* second transition state in the aqueous cleavage of the Si-N bond of Si(NHSiH3)2(OH)-NHSiH3 (a cluster model of silicon nitride) by acetic acid, 3 further explicit waters, etchant at 1 mol/L, associative path; at this point: Si-N breaks: B3LYP-D4/C-PCM Si-N distance (bond to the leaving group) 2.454 Å, magnitude of the imaginary frequency 118 cm-1
* second intermediate species in Si–N bond rupture through attack of H₂F₃⁻ on Si(NH₂)(OH)₂-N(SiH₃)₂ (a molecular model of silicon nitride) in aqueous medium, 3 further explicit waters, etchant at 1 mol/L, associative path; at this point: adduct: B3LYP-D4/C-PCM Si-N distance (bond to the leaving group) 1.836 Å
* second reaction intermediate for Si–N bond cleavage by H₃PO₄ in the silicon nitride cluster model SiF₃-N(SiH₃)₂ in aqueous solution, 4 further explicit waters, etchant at 1 mol/L, associative path; at this point: adduct: B3LYP-D4/C-PCM Si-N distance (bond to the leaving group) 1.957 Å, Si-O distance (new bond) 1.652 Å, angle between the new bond and the bond to the leaving group 87 degrees
* the fourth intermediate in the aqueous cleavage of the Si-N bond of Si(NHSiH3)2(NH2)-NHSiH3 (a cluster model of silicon nitride) by water (helped by NH3), 3 further explicit waters, etchant at 1 mol/L, associative path; at this point: adduct: B3LYP-D4/C-PCM Si-N distance (bond to the leaving group) 2.041 Å, Si-O distance (new bond) 1.606 Å, angle between the new bond and the bond to the leaving group 88 degrees
* first TS on the Si–N cleavage pathway for attack of HF together with H₃O⁺ on the SiCN model cluster Si(OH)₃-N(CH₃)SiH₃ in water, 3 further explicit waters, etchant at 1 mol/L, its parts already together, associative path; at this point: Si-F forms and H transfer: B3LYP-D4/C-PCM Si-N distance (bond to the leaving group) 1.882 Å, magnitude of the imaginary frequency 204 cm-1, Si-F distance (forming bond) 2.340 Å, angle between the forming bond and the bond to the leaving group 172 degrees
* TS2 for Si–N bond cleavage of Si(NHSiH₃)F₂–NHSiH₃ by HF/HCl in water, a cluster model of Si₃N₄, 3 further explicit waters, etchant at 1 mol/L, its parts already together, associative path; at this point: 2 H transfers: B3LYP-D4/C-PCM Si-N distance (bond to the leaving group) 1.787 Å, magnitude of the imaginary frequency 976 cm-1
* TS-4 in the aqueous HF₂⁻ etching of silicon nitride, modelled as Si-N bond cleavage in the SiF₃-NHSiH₃ cluster, 6 further explicit waters, etchant at 1 mol/L, associative path; at this point: Si-F forms: B3LYP-D4/C-PCM Si-N distance (bond to the leaving group) 1.909 Å, magnitude of the imaginary frequency 82 cm-1, Si-F distance (forming bond) 2.547 Å, angle between the forming bond and the bond to the leaving group 75 degrees
* the fourth intermediate in the aqueous cleavage of the Si-N bond of Si(NH2)2(OH)-NHSiH3 (a cluster model of silicon nitride) by HF, 6 further explicit waters, etchant at 1 mol/L, associative path; at this point: adduct: B3LYP-D4/C-PCM Si-N distance (bond to the leaving group) 1.807 Å, Si-F distance (new bond) 1.740 Å, angle between the new bond and the bond to the leaving group 179 degrees
* first intermediate in the aqueous cleavage of the Si-N bond of Si(OSiH3)2(NH2)-NHSiH3 (a cluster model of silicon oxynitride) by H2F3⁻, 3 further explicit waters, etchant at 1 mol/L, associative path; at this point: adduct: B3LYP-D4/C-PCM Si-N distance (bond to the leaving group) 1.734 Å, Si-F distance (new bond) 1.744 Å, angle between the new bond and the bond to the leaving group 89 degrees
* saddle point for the gas-phase SiH₃N(CH₃)₂ + PH₃ → PH₂SiH₃ + HN(CH₃)₂ protonolysis reaction, singlet path: ωB97X-D3(BJ) Si-N distance (breaking bond) 1.84 Å, Si-N Mayer bond order (breaking bond) 0.77, H-P distance (breaking bond) 2.04 Å, H-P Mayer bond order (breaking bond) 0.46, Si-P distance (forming bond) 3.03 Å, Si-P Mayer bond order (forming bond) 0.32
* the fifth transition state in the aqueous cleavage of the Si-N bond of Si(NH2)F2-N(SiH3)2 (a cluster model of silicon nitride) by HF with HCl, 3 further explicit waters, etchant at 1 mol/L, its parts already together, associative path; at this point: Si-N breaks: B3LYP-D4/C-PCM (remark: a structure keeps a stray imaginary mode) Si-N distance (bond to the leaving group) 2.833 Å, magnitude of the imaginary frequency 68 cm-1
* intermediate in the aqueous cleavage of the Si-N bond of Si(OH)F2-NHSiH3 (a cluster model of silicon nitride) by HF with HCl, 3 further explicit waters, etchant at 1 mol/L, its parts already together, associative path; at this point: adduct: B3LYP-D4/C-PCM Si-N distance (bond to the leaving group) 1.942 Å
* transition state of the gas-phase ligand exchange Mo(N(CH3)2)4 + Si2H6 → MoH(N(CH3)2)3 + CH3N(CH3)SiH2SiH3, singlet path: ωB97X-D3(BJ) Si-N distance (forming bond) 1.91 Å, Si-N Mayer bond order (forming bond) 0.64
* intermediate in the aqueous cleavage of the Si-N bond of Si(OSi(OH)3)(OH)2-NHSiH3 (a cluster model of nitride with silica on it) by H3PO4 with H3O⁺, 3 further explicit waters, etchant at 1 mol/L, its parts already together, associative path; at this point: adduct: B3LYP-D4/C-PCM Si-N distance (bond to the leaving group) 1.988 Å